Calculated properties

r²SCAN run on Hf4SbN4Te (P-3m1, trigonal) finished: net magnetic moment μ = 0.00 μB per atom